Q: What does r2SCAN give for LaAu (Pnma)?
A: The real part of the dielectric function at 633 nm is -7.4 and the absorptive part ε_2 of the complex permittivity for 633 nm light is 14.

Q: What does r2SCAN give for NiSiAsP₂ (Cm)?
A: The number of 4p electrons per arsenic atom in filled states is 3.4, the normalized first moment of the occupied As 4p projected density of states about E_F is -4.68 eV, the number of 3p electrons per phosphorus atom in filled states is 3.5 and the normalized first moment of the occupied P 3p projected density of states about E_F is -4.72 eV.